{"formula": "HfZrO4", "sg": "Pc", "case": "Cr on Hf's site, net spin 1 μB at charge +1 and 2 μB at charge 0", "xc": "r2SCAN meta-GGA", "remark": "from an extrapolated curve; such barriers missed their lab check, and real ones can be far lower", "Marcus capture barrier (electron capture at charge +1) [eV]": 1.69}